one H2S molecule on unsupported graphene containing a single-hexagon pore of six vacant sites, in its physisorption well; r²SCAN+rVV10 (remark: the molecule can also react with the sheet); largest displacement of an atom of the sheet: 0.02 Å; net spin moment: 0.00 μB; size of the largest atomic moment that opposes the main one (in its PAW sphere): 0.58 μB; size of the largest atomic moment (in its PAW sphere): 0.58 μB
amorphous Ga-Zn oxide (Ga:Zn = 5:1), O atom (neighbours Ga at 1.85 Å (which has 5 O), Ga at 1.87 Å (4 O), Ga at 2.02 Å (5 O); 1.45 Å from the defect) at an O vacancy (charge +2; the missing O was bonded to 3 Ga; nearest metals Ga at 1.8 Å, Ga at 2.0 Å, Ga at 2.4 Å, Ga at 3.2 Å and Ga at 3.2 Å), 1 eV broadening, energy scale calibrated to ZnO's measured peak; r²SCAN with half a core hole (remark: not checked against measurements; a learned potential made the glass); peak cross-section of the O K-edge absorption (1st of 5 peaks): 1.12 Mb; peak cross-section of the O K-edge absorption (2nd of 5 peaks): 0.98 Mb; peak cross-section of the O K-edge absorption (3rd of 5 peaks): 0.77 Mb; peak cross-section of the O K-edge absorption (4th of 5 peaks): 0.75 Mb; peak cross-section of the O K-edge absorption (5th of 5 peaks): 0.55 Mb
ZnEt2 adsorbed on hydroxylated MgO(111), with 13.1 bridging OH per nm², coverage 1.09 per nm², intact; r²SCAN+rVV10; shortest bond from adsorbate Zn to surface O: 2.12 Å; largest change in Zn-C bond length on adsorption: 0.067 Å
ferroelectric orthorhombic HfO2, (Mg_Hf + Va_O) complex, charge -1, spin 1/2, on the O site with 3 Hf at a mean 2.10 Å, about C1 symmetry, nucleus: Mg with 6 O at 2.10 to 2.47 Å, part of the defect, 3.95 Å from the atom with the most spin; PBEsol on HSE06 geometries (remark: the electron may be partly the host's own; the isotropic part lacks core polarization); isotropic ²⁵Mg hyperfine coupling a: -15.3 MHz; axial ²⁵Mg hyperfine coupling b (A∥ = a + 2b): -0.88 MHz
Si(100)-(2×1) passivated with one F per dimer atom (two per dimer), etch step (*Si)GeF3 → *SiF + GeF2(g) (GeF2 leaving; once the site has reacted with 2 F2; Ge in place of the reacting Si atom), 1.18 nm² cell; ωB97M-V//r²SCAN+rVV10 (remark: r2SCAN+rVV10 missed its lab check on barriers); activation barrier: 1.20 eV
amorphous InGaZnO_x (In/Ga/Zn molar ratio 2/1/3), metal atom (of those within 4 Å) whose 1s level changes most at interstitial H (charge +1); r²SCAN ΔSCF (remark: not checked against measurements; a learned potential made the glass; without the cell's charged background, about 0.2 eV higher per unit of positive charge; some sites include a lasting rearrangement of the glass); core-level In 3d binding-energy shift (relative to its element's mean in the defect-free film, mean over the 6 sites where it's bonded to 5 O): 0.28 eV; core-level In 3d binding-energy shift (relative to its element's mean in the defect-free film, mean over the 5 sites where it's bonded to 6 O): 0.05 eV
gaseous ZrCl4(NHMe2), name: tetrachloro(dimethylamine)zirconium; G0W0@ωB97X-D3(BJ)//ωB97X-D3(BJ) (remark: not checked against measurements); binding energy of occupied level 13 (counted from the highest, with levels of like energy grouped): 18.2 eV; binding energy of occupied level 14 (counted from the highest, with levels of like energy grouped): 22.3 eV; binding energy of occupied level 15 (counted from the highest, with levels of like energy grouped): 24.0 eV; binding energy of occupied level 16 (counted from the highest, with levels of like energy grouped): 24.1 eV; binding energy of occupied level 17 (counted from the highest, with levels of like energy grouped): 24.4 eV; binding energy of occupied level 18 (counted from the highest, with levels of like energy grouped): 29.8 eV
a free-standing (100) film of 6 cation layers cut from non-polar orthorhombic (Pbcn) Hf0.5Zr0.5O2, indexed on a 4.9 × 5.7 × 5.2 Å cell, Hf and Zr in alternate planes, with 1 × (O replaced by NH) on each face per 30 Å² cell; r²SCAN on r²SCAN+rVV10 geometries (remark: not checked against measurements; it may have no barrier to the lower form; sensitive to the arrangement of H; only metastable); magnitude of the difference between its faces' vacuum levels: 0.00 eV
a Si dangling bond (backed by two Si and one O) near the interface of HfO2 on Si(001), 0.4 Å into the Si from interface 1, the upper (001) face of Si against HfO2, total charge 0, reaction: Si-H + H′2 → Si-H′ + HH′; HSE (remark: one path at one site in one model; this method missed its lab check); energy of the initial state relative to the neutral passivated site alone and H2 in the gas: 0.27 eV; energy of the transition state relative to the neutral passivated site alone and H2 in the gas: 2.33 eV
ZnS in F-43m, S on Zn's site at the perfect screw dislocation, Burgers vector 1/2⟨110⟩, line along ⟨110⟩, core structure: shuffle set, in the middle of a six-membered ring, one defect per 15.2 Å of line; HSE06 on r²SCAN geometries (remark: the same calculation in r2SCAN missed its lab check in Si; the core shifts or is rebuilt, so it depends on the defects' spacing); binding energy to the dislocation (positive if they attract, Fermi level 0.13 eV above the valence band): 2.06 eV; binding energy to the dislocation (positive if they attract, Fermi level 3.19 eV above the valence band): 2.97 eV
RhCl(CO)2* dissociation to Rh(CO)2* + Cl* on CH3/Rh(111) with 6.0 CH3 species/nm², 1.01 nm² cell; optB88-vdW//rev-vdW-DF2 (remark: the same calculation in rev-vdW-DF2 missed its lab check on clean surfaces' barriers; the layer rearranges into a higher form than its reference, and a lower one may exist; the search may have missed a lower arrangement of the layer; any barrier to entering the layer is left out); energy of the transition state relative to the gas-phase reactant: -2.76 eV
the reaction MoO2Cl2* + Al* → MoO2Cl* + AlCl* on Mo(110) precovered with 14.3 Al per nm², 1.12 nm² cell; harmonic transition-state theory on rev-vdW-DF2 (remark: this method missed its lab check on clean surfaces' barriers; it may split as it lands; the barrier may be too low, as DFT didn't follow the whole path; may be too fast, as any rise to the separated fragments isn't counted); log10 of the forward rate constant in s⁻¹ (200 °C, per site at unit coverages): 7.2; log10 of the forward rate constant in s⁻¹ (300 °C, per site at unit coverages): 8.2; log10 of the forward rate constant in s⁻¹ (400 °C, per site at unit coverages): 8.9